Computed values

With r2SCAN with HSE06 band edges, we obtain for interstitial Ag in AgTaO3 (R-3c) (remark: further charges may be stable) an ε(+1/+2) − Ev of 1.58 eV and an Ec − ε(+1/+2) of 1.79 eV.
Calculations on a N atom occupying a Ge lattice site in SrCa3Ge2 (Pmc2_1) (site 2b at 0.5 0.15 0.28) with r2SCAN with HSE06 band edges yield an ε(0/+1) − Ev of 0.46 eV and an Ec − ε(0/+1) of 0.35 eV.
With r2SCAN+rVV10 with HSE06 band edges, we obtain for a Li atom occupying a Mg lattice site in CaAl2Si2-type BaMg2As2 (remark: further charges may be stable) an ε(-1/0) − Ev of 0.16 eV and an Ec − ε(-1/0) of 1.51 eV.
With HSE06, we obtain for a complex of a P atom occupying a Si lattice site and a Si-site vacancy in 3C-SiC (F-43m) (remark: P_Si–v_Si can rearrange into a lower defect) an ε(-1/0) − Ev of 1.92 eV and an Ec − ε(-1/0) of 0.31 eV.
With r2SCAN with HSE06 band edges, we obtain for P on Al's site in Ga3AlP4 (I-42m) an ε(+1/+2) − Ev of 1.09 eV, an Ec − ε(+1/+2) of 1.19 eV, an ε(0/+1) − Ev of 1.39 eV, an Ec − ε(0/+1) of 0.89 eV, an ε(-1/0) − Ev of 2.02 eV and an Ec − ε(-1/0) of 0.27 eV.
With HSE06, we obtain for a Li atom occupying a Sr lattice site in Sr3B6O11F2 (P2_1) (site 2a at 0.02 0 0.24) (remark: further charges may be stable) an ε(-1/0) − Ev of 0.92 eV and an Ec − ε(-1/0) of 6.32 eV.
With HSE06, we obtain for a Te-site vacancy in Al2Te5 (C2/m) (site 4i at 0.41 0 0.12) an ε(-2/0) − Ev of 0.99 eV and an Ec − ε(-2/0) of 0.44 eV.
With HSE06, we obtain for a Cd-site vacancy in MgCdTe2 (R3m) (remark: further charges may be stable) an ε(0/+2) − Ev of 0.43 eV, an Ec − ε(0/+2) of 1.79 eV, an ε(-1/0) − Ev of 0.75 eV, an Ec − ε(-1/0) of 1.47 eV, an ε(-2/-1) − Ev of 0.81 eV and an Ec − ε(-2/-1) of 1.41 eV.
With r2SCAN+rVV10 with HSE06 band edges, we obtain for an As atom occupying a S lattice site in BiS2 (C2/m) (site 4i at 0.42 0 0.47) an ε(+1/+3) − Ev of 0.47 eV, an Ec − ε(+1/+3) of 1.22 eV, an ε(-1/+1) − Ev of 0.53 eV and an Ec − ε(-1/+1) of 1.16 eV.
Calculations on a complex of a P substitutional and a S substitutional in c-Si with HSE06 yield an ε(0/+1) − Ev of 1.06 eV and an Ec − ε(0/+1) of 0.08 eV.
With DD-RSH-CAM, we obtain for a Ga-on-Se antisite defect in CaGa2Se4 (Fddd) (site 32h at 0.0 0.09 0.25) (remark: further charges may be stable) an ε(+2/+3) − Ev of 0.81 eV, an Ec − ε(+2/+3) of 2.72 eV, an ε(+1/+2) − Ev of 1.50 eV, an Ec − ε(+1/+2) of 2.03 eV, an ε(-1/+1) − Ev of 2.14 eV and an Ec − ε(-1/+1) of 1.39 eV.
Calculations on N on Se's site in Cu2CdGeTe2Se2 (C2) with HSE06 yield an ε(-1/0) − Ev of 0.04 eV and an Ec − ε(-1/0) of 0.75 eV.